Calculated properties

formula  system  theory  remark  average initial-state O 1s core-level binding energy shift relative to the same atoms in the defect-free structure [eV]
amorphous oxide of In and Zn in the atomic ratio 1:5  16 O atoms (those within 4 Å of the defect) at an O vacancy holding one H (charge -1; as H on metal; the missing O was bonded to 2 In and 1 Zn; nearest metals In at 1.7 Å, Zn at 1.8 Å, In at 2.6 Å, Zn at 2.8 Å and In at 3.0 Å)  DFT-r2SCAN  not checked against measurements; a learned potential made the glass; it may ionize in a larger cell; metals trap two of the electrons, and in HSE06 such forms are almost never as stable as charge +1; without the cell's charged background, about 0.2 eV higher per unit of positive charge  -0.09